Simulation summary

formula  method  remark  single-path hopping rate in the most favorable direction at 25 °C [s⁻¹]  single-path hopping rate in the most favorable direction at 100 °C [s⁻¹]  single-path hopping rate in the most favorable direction at 250 °C [s⁻¹]  single-path hopping rate in the most favorable direction at 400 °C [s⁻¹]
a single Al adatom on Al(111)  transition-state theory on RPBE with r2SCAN+rVV10's prefactor  the same calculation in r2SCAN+rVV10 missed its lab check on barriers; only a scale, as the barrier is under 3 kT  8.1e+11  1.1e+12  1.5e+12  1.8e+12